DFT results

Task: estimate the PBEsol result for the (0001) facet of YBeSi (P6_3/mmc, hexagonal).
Answer: specific surface energy 2.0 J m-2

Task: estimate the phonons alone in r2SCAN, at 300 K result for h-HfRuP.
Answer: electron mean free path λ at room temperature (r2SCAN) 1.0 nm

Task: estimate the r2SCAN result for TiNb2SbTe6 (Fmm2, orthorhombic).
Answer: E_f -0.5 eV per atom

Q: What does PBEsol give for CuNb3O8 (P-1)?
A: The theoretical density is 4.76 g/cm3 and the energy above the lowest-energy combination of other phases is 20 meV per atom.

Task: estimate the r2SCAN result for Na2CdF4 (Fd-3m, cubic).
Answer: theoretical density 3.83 g/cm3, energy above the lowest-energy combination of other phases 70 meV per atom and atomization energy per atom 3.65 eV per atom

When GeO2 (hexagonal, P3121) is measured, the formation enthalpy is -132.2 kcal/mol (298 K).
Q: What does r2SCAN give for GeO2 (I-42d, tetragonal)?
A: The E_f is -1.7 eV per atom.

Task: estimate the r2SCAN result for CsMgBi (P2_13, cubic).
Answer: incompressibility 18 GPa

Task: estimate the r2SCAN result for ordered K0.25Na0.75BaMgGaSe4 (C2, monoclinic).
Answer: piezoelectric coefficient e33 along the direction of its maximum 0.49 C m⁻², maximum piezoelectric voltage constant g33 206.7 mV m/N, hydrostatic piezoelectric coefficient dh 4.5 pC/N, max. k_t² 4.8 %, highest piezoelectric coupling k² for thickness-shear vibration 17.7 % and largest transverse piezoelectric stress coefficient e31,f of a film clamped in plane 1.11 C m⁻²

Task: estimate the r2SCAN result for ZnMn4Fe3N8 (P-4m2, tetragonal).
Answer: volume per atom 11 Å³ per atom

Task: estimate the r2SCAN, at 300 K with vibrations result for Suzuki-type Li6MgBr8 (Fm-3m, cubic).
Answer: r2SCAN volume at room temperature including vibrational effects 23.13 Å³ per atom

In experiments on HfSi2 (Cmcm), the density is 8.03 g/cm³ (orthorhombic, theoretical (X-ray) density).
Q: What does r2SCAN give for C49 HfSi2 (Cmcm, orthorhombic)?
A: The theoretical density is 8.02 g/cm3, the energy above the lowest-energy combination of other phases is 12 meV per atom, the atomization energy per atom is 5.82 eV per atom and the DOS at the Fermi level is 0.21 per eV per atom.

Task: estimate the r2SCAN+rVV10 result for the (0001) facet of Zr2Te3 (R-3, rhombohedral).
Answer: specific surface energy 0.8 J m-2